First-principles data

Task: estimate the BEEF-vdW on rescaled rev-vdW-DF2 geometries result for inward diffusion of N at the Si-terminated IrSi(011) surface (axes b < a < c, the most weakly bound atom of an adsorbed layer of 5.1 N atoms/nm² (4 per cell), with the others left on the surface, from its most stable site up to 2.15 Å deep to that 2.15 to 4.3 Å deep) (remark: not checked against measurements; the layer reconstructs the surface, and other reconstructions may be lower; a whole plane shifted sideways, so it may depend on the slab's size; metastable, as a structure with another adatom moved lies lower).
Answer: overall energy barrier without zero-point correction 1.66 eV

Q: What does r²SCAN+rVV10 on rescaled rev-vdW-DF2 geometries give for inward diffusion of Cl at the Si-terminated hexagonal MoSi₂(10-11) surface (1.4 Cl/nm², most stable surface site → most stable subsurface site within the top 2.15 Å) (remark: not checked against measurements; a lower route may have been missed; the saddle leads to a state with a displaced host atom)?
A: The overall energy barrier without zero-point correction is 8.28 eV.

Q: What does rev-vdW-DF2//r²SCAN+rVV10 give for the reaction O-AlMe2* + H2 → O-AlHMe* + CH4 (co-reactant's ligand exchange; following O-H* + AlMe3 → O-AlMe2* + CH4; the grafted Al is bonded to one O and one OH of the surface) on α-cristobalite SiO2(101) with 4.9 single silanols per nm² (1.63 nm² cell) (remark: r2SCAN+rVV10 missed its lab check on barriers; includes a rearrangement after desorption)?
A: The overall barrier for reaction and desorption, taken as the largest uphill energy difference from any earlier to any later state is 1.69 eV.

Q: What does rev-vdW-DF2 give for outward diffusion of N at the Si/Ti-terminated TiSi(210) surface (axes b < c < a, the most weakly bound atom of an adsorbed layer of 5.1 N atoms/nm² (5 per cell), with the others left on the surface, from its most stable site 2.15 to 4.3 Å deep to that up to 2.15 Å deep) (remark: not checked against measurements)?
A: The overall energy barrier without zero-point correction is 1.10 eV, the ΔZPE‡ is 0 eV and the preexponential factor A at 300 °C is 4.9e+12 s⁻¹.